First-principles data

Calculations on a (100) slab of ScIrGa [No. 62] (6.3 Å film) with HISS yield a workfunction of 3.15 eV.

With r2SCAN, we obtain for Sc4AgZnGa2 [No. 166] an electronic DOS in a window of about ±0.4 eV centered on the Fermi energy of 0.655 states/eV per atom.

With PBEsol, we obtain for Ni10HgAu [No. 12] an electronic DOS in a window of about ±0.4 eV centered on the Fermi energy of 1.499 states/eV per atom, a spin polarization ratio near the Fermi energy of -56.51 %, a G_Hill of 79.11 GPa, a VRH Young's modulus of 210.4 GPa, a highest Γ-point phonon frequency of the simulation cell of 281.8 cm-1 and a max. atomic spin moment ms of 0.571 μB.

Calculations on Na5AuBrCl3 [No. 8] with PET-MAD-S 1.6 (machine-learned potential) yield a transverse elastic wave velocity in the polycrystal of 1.975 km/s and an elastic Debye temperature θD of 227.9 K.

With PBEsol, we obtain for a (110) slab of Ra2YMoO6 [No. 225] (11.9 Å film) a γ_surf of 1.25 J m-2.

Calculations on Ca4CuNi3Si8 [C2/m] with PBEsol yield a formation enthalpy of -0.56 eV atom⁻¹.

With PET-OMat-S (machine-learned potential), we obtain for U3Fe2PtGa3 [P-6] a G_Hill of 39.63 GPa, a VRH Young's modulus of 107.2 GPa, a highest Γ-point phonon frequency of the simulation cell of 268.5 cm-1, a mixing energy relative to UPtGa and UFeGa in the P-62m structure of 2.767 meV/atom, a VRH Poisson's ratio of 0.353 and a polycrystalline longitudinal elastic wave velocity vl of 3.658 km/s.

Calculations on RbHgGaF6 [No. 149] with HISS yield a theoretical widest DOS gap near the Fermi level EF of 6.164 eV and a theoretical energy gap between occupied and unoccupied states of 6.164 eV.

With PBEsol, we obtain for YMoW3Cu3O12 [No. 148] a formation enthalpy of -1.72 eV atom⁻¹.

With MS2, we obtain for the neutral Zr vacancy in Zr4Co7Ge6 [No. 229] (34-atom cell, from the pure elements) (remark: doubtful: it includes the strain energy of another functional's geometry) an E_form of 3.65 eV.

With MS1, we obtain for the (001) surface of CrPd4 [I4/m] (7.7 Å film) (remark: not the ground state) a workfunction of 4.71 eV.

Calculations on Pb substituting for Mg (site 2 of 3) in SrMg9Y2 [C2/m] (1 in 27) with optB88-vdW yield an electronic DOS in a window of about ±0.4 eV centered on the Fermi energy of 0.736 states/eV per atom.

With SOGGA, we obtain for C substituting for B in beta-WB [Cmcm] (1 in 14) an electronic DOS in a window of about ±0.4 eV centered on the Fermi energy of 0.390 states/eV per atom.

With r2SCAN, we obtain for Cd substituting for Ti in TiRuO3 [P21/m] (1 in 8) (remark: doubtful: the run may have ended in a false, metastable or unconverged electronic or spin state) a theoretical widest DOS gap near the Fermi level EF of 0.523 eV and a theoretical energy gap between occupied and unoccupied states of 0.000 eV.

Calculations on Co2ZnSi [No. 65] with HSE06 yield a bulk modulus of 210 GPa.

With r2SCAN, we obtain for Ta on the W site in Mg3WN4 [No. 31] (1 in 4) a substitution energy of 0.93 eV.